Computed values

compound  space group  case  method  remark  result
Co₃Si  Pmmn, no. 59  (100)-oriented surface, thickness t = 7.9 Å  PBEsol+DMFT  -  largest lasting magnetic moment of any d shell in the paramagnetic regime 0.659 Bohr magnetons; largest unscreened (instantaneous) d-shell local moment 1.552 Bohr magnetons; quasi-particle mass in units of the bare band mass 1.996
CsCdZn₃As₃  Pmm2, no. 25  neutral native zinc interstitial, calculated in a cell of 32 atoms  PBEsol+D3  doubtful  total spin moment ms of the cell 0.295 Bohr magnetons; maximum spin magnetic moment on a single atom 0.054 Bohr magnetons
YTi2Rh2  I4/mmm  neutral Y vacancy, 25-atom cell  r²SCAN+SOC  -  mean density of states in a window of roughly ±0.4 eV centred on EF 0.837 states/eV per atom
NpS  Fm-3m  neutral Np vacancy, 32-atom cell  GGA-PBEsol  doubtful  total spin moment ms of the cell 59.14 Bohr magnetons
LaCuAuGe₂  I4̄m2, no. 119  -  r²SCAN+rVV10+SOC  -  calculated Eg 0.00 eV
pinchite (Hg₅O₄Cl₂)  -  sulfur substituting for oxygen, on 1 of 16 sublattice sites  GGA-PBEsol  -  substitution energy E_sub 0.46 eV
LaY₂ScO₆  Cm, no. 8  -  BEEF-vdW  -  average electron effective mass 1.98 m0
HgZn3SSe3  Cm  (010) surface, 6.0 Å film  HSE06  -  ionization energy 6.24 eV